With r²SCAN, we obtain for Li₂HfO₃ (space group C2/m) a calculated density of 6.57 g/cm^3, an energy relative to competing phases of 33 meV/atom and a cohesive energy of the solid of 5.98 eV/atom. Measurements on Li2HfO3 (Cc) find a density of 6.54 g/cm³ (directly measured, not X-ray density).